Computed values

Crystal, Space group, Method, DOS within ~0.2 eV of E_F [states/eV per atom]
Ni2Ru7, Immm, LDA, 1.179